Simulation summary

| Crystal | Symmetry | Method | Result |
|---|---|---|---|
| LaTa2NbN6 | No. 62 | DFT-HSE06 | net magnetic moment 0.00 μB/atom |
| Fe8Rh3Pd | No. 123 | DFT-r2SCAN | shear modulus 77 GPa; Young's modulus 204 GPa |
| Mg2HgCdTe4 | No. 82 | r2SCAN+rVV10 | net magnetic moment 0.00 μB/atom |
| ZnBe(SeO4)2 | No. 81 | DFT-r2SCAN | formation energy -1.21 eV/atom |